First-principles data

| crystal | space group | system | method | magnetic moment per atom [Bohr magnetons per atom] |
|---|---|---|---|---|
| Zr2MnFeRu4 | I4/mmm | - | r2SCAN meta-GGA | 1.0 |
| FeNi7 | Fm-3m | - | HSE06 hybrid DFT | 1.2 |
| Ni3In | P63/mmc | +3% isotropic strain within the (11-20) plane | vdW-DF | 0.0 |
| VSnO2 | R-3m | - | WC | 0.5 |